v2-sregTM gives the Sn(As) defect in SrRh6GeAs3 (P-6m2, no. 187) (1-in-9 replacement) a DOS near EF (about ±0.4 eV) of 0.465 states/eV per atom.
PBEsol gives YMoAs3 (P2_1/m, no. 11) an average volume per atom of 29 Å^3/atom.
AM05 predicts that the neutral Ag(Cu) defect (site 2 of 3) in AgCu7 (Cmmm, no. 65) (32-atom supercell, Cu-rich conditions) (remark: doubtful: it includes the strain energy of another functional's geometry) has an E_f of -0.1 eV.
r2SCAN+SOC gives the (110) surface of V8Ru (I4/mmm) (18.8 Å film) a surface energy γ of 2.9 J/m^2.
SG4 gives Pd substituting for Al in WAlO4 (C2/m) (1 in 8) a substitution energy E_sub of 7.0 eV.
HSE06 gives the (001) RuCo2Ni2 surface (C2/m, no. 12) (film thickness 10.6 Å) a calculated electronic band gap of 0.0 eV.
r2SCAN predicts that HfMn4Al (F-43m, no. 216) has a DOS near EF (about ±0.4 eV) of 1.028 states/eV per atom and a spin polarization P close to the Fermi level of 26.67 %.
BEEF-vdW predicts that SnGePt2O8 (Immm, no. 71) has an average volume per atom of 11 Å^3/atom.
HSE06 gives an atomically thin sheet of YFBr2 a unit cell dimension a of 4.122 Å, a unit-cell edge length b of 4.320 Å and a thickness excluding van der Waals radii of 3.834 Å.
Stillinger-Weber (force field) gives Cd2HgSTe2 (I-4m2, no. 119) a Voigt–Reuss–Hill shear modulus of 21.43 GPa, a Young's modulus (Voigt–Reuss–Hill average) of 55.80 GPa, a VRH Poisson's ratio of 0.302, a longitudinal wave velocity of the polycrystalline aggregate of 3.423 km/s, a S-wave velocity of the polycrystalline material of 1.824 km/s and a Debye temperature derived from elastic moduli of 193.9 K.
MACE-MPA-0 (machine-learned potential) predicts that WRuNi2 (I4/mmm, no. 139) has a compression modulus of 283 GPa.
LDA gives the neutral Ni(Co) defect in Co3NiO8 (R-3m, no. 166) (vs. pure elements, 24 atoms/cell) (remark: doubtful: it includes the strain energy of another functional's geometry) an E_f of 0.7 eV.
r2SCAN predicts that the neutral Va(Se) defect (site 2 of 5) in Pb5SnSSe5 (P1, no. 1) (vs. pure elements, 36 atoms/cell) has an E_f of 2.6 eV.
PBEsol gives the (100) UNi2P2 surface (I4/mmm, no. 139) (film thickness 3.7 Å) a work function φ of 4.6 eV.
PBEsol predicts that the neutral Va(Zr) defect (next to 6 Al, 7 Ni and 1 Pd) in Zr2PdNi3Al2 (P3m1, no. 156) (vs. pure elements, 32 atoms/cell) has an E_f of 4.4 eV.
r2SCAN+rVV10 gives I substituting for S (site 2 of 2) in BaLaMn2S5 (P4/mmm) (1 in 20) (remark: not the ground state) a spin polarization P close to the Fermi level of 98.78 %, a total magnetization of the cell of 37 Bohr magnetons and a largest on-site spin moment of 4.192 Bohr magnetons.